Calculations on polar orthorhombic (Pca21) ZrO2 with Sn on 6.25% of the cation sites ((001) film at +2% biaxial strain, one quasi-random Zr30Sn2O64 cell) with r2SCAN+rVV10 yield a mean Bader charge on Sn atoms of 2.57 e, a mean Bader charge on Zr atoms of 2.69 e and a mean Bader charge on O atoms of -1.34 e.

Calculations on antipolar o-Hf$_{0.5}$Zr$_{0.5}$O$_2$ (Pbca) with Sn substituted at 6.25% of the cation sites (clamped to the polar phase's (111) plane at +2% biaxial strain, in its own lowest orientation, one quasi-random Hf15Zr15Sn2O64 cell) with r2SCAN+rVV10 yield a mean Bader charge on Sn atoms of 2.58 e, a mean Bader charge on Hf atoms of 2.73 e, a mean Bader charge on Zr atoms of 2.69 e and a mean Bader charge on O atoms of -1.35 e.